| compound | case | method | remark | result |
|---|---|---|---|---|
| Si(100)-(2×1):H (one H per dimer atom) | reaction Si-H* + InMe2(dmp) → Si-InMe(dmp)* + CH4 (ligand exchange on a hydrogen-ended surface; dmp = 3-dimethylaminopropyl), simulation box cross-sectional area: 1.18 nm2 | RPBE//r2SCAN+rVV10 | not checked against measurements | pre-reaction adsorption energy (negative = energetically favorable) 0.41 eV; E(separated products) − E(separated reactants) -0.78 eV; reaction energy at the best site found, after byproduct desorption and relative to the separated reactants -0.77 eV; reaction energy ΔE_r before product desorption, referenced to the separated reactants -0.14 eV |
| Mo-doped Rh(111)/bcc Ta(110) coincidence interface | most open Rh lattice site, one substitutional solute per 0.75 nm² of interface, 6:5 surface-cell coincidence, 19.5° rotation between lattices, Ta strain -0.4% / -2.4% | DFT (r2SCAN) | not checked against measurements; an idealized interface, with no sites tried inside the Ta | solute segregation energy, referenced to a substitutional site in bulk Rh (negative values favour segregation) 0.94 eV |